Calculated properties

crystal  case  theory  remark  energy barrier to polarisation reversal, ΔEb [meV per formula unit]
HfO2:(Sc,H) in the polar Pca2₁ phase, 6.25% cation-site Sc and 3.12% anion-site H  stress-free, one SQS (Hf30Sc2O62H2), homogeneous switching, polar layers become spacers and spacers become polar  LDA  not checked against measurements; another path to the same state is lower  144.9
Li-P co-doped wurtzite GaN with 12.5% Li and 12.5% P on the cation sites  zero pressure, single Ga36Li6P6N48 SQS realization, lowest switching path found with all atoms free to move independently, 48 f.u.  r2SCAN+rVV10  not checked against measurements  85.8